{"formula": "Sn5S9Se", "case": "sheet, +1% biaxial strain in its plane", "xc": "GGA-PBEsol", "remark": "doubtful", "electron affinity (EA) [eV]": 5.30}
{"formula": "In6TeS5", "case": "sheet", "xc": "GGA-PBEsol", "remark": "doubtful", "electron affinity (EA) [eV]": 4.45}
{"formula": "GaS", "case": "sheet", "xc": "RPBE", "electron affinity (EA) [eV]": 4.10}
{"formula": "SnZnO2", "case": "sheet", "xc": "r²SCAN", "remark": "doubtful", "electron affinity (EA) [eV]": 4.97}